1. VWRu2Ni4Si10 in C2: MACE-MPA-0 (machine-learned potential) formation energy from the elements -0.29 eV per atom
2. Al3Ga2InN6 in No. 1: DFT (r2SCAN) (remark: doubtful: it includes the strain energy of another functional's geometry) formation energy from the elements -1.05 eV per atom
3. BiIn2Sb in No. 115: SCAN+rVV10 formation energy from the elements -0.09 eV per atom
4. Cr4GaNiS8 in No. 216: vdW-DF (remark: doubtful: it includes the strain energy of another functional's geometry) formation energy from the elements -0.82 eV per atom
5. HfPt3Zn2 in P4/mmm: DFT (r2SCAN) (remark: doubtful: it relaxed to a cell whose proportions differ from the given one's by over 8%) formation energy from the elements -0.78 eV per atom
6. ordered Ta0.5Nb0.5Co2 in No. 187: hybrid DFT (HSE06) (remark: doubtful: it includes the strain energy of another functional's geometry) formation energy from the elements -0.08 eV per atom
7. C2H6Cl2STe in No. 4: rVV10 formation energy from the elements -0.33 eV per atom
8. PtTi2V in No. 40: OFR2 (remark: doubtful: it includes the strain energy of another functional's geometry) formation energy from the elements -0.61 eV per atom
9. CdCu2S3SeSn in No. 9: DFT-PBEsol formation energy from the elements -0.34 eV per atom
10. AlInIr4Mn2 in No. 123: DFT (r2SCAN) formation energy from the elements -0.51 eV per atom
11. GePb5Sn2 in No. 44: r2SCAN+SOC formation energy from the elements 0.15 eV per atom
12. Mo2RuTe4 in No. 2: DFT (r2SCAN) formation energy from the elements -0.37 eV per atom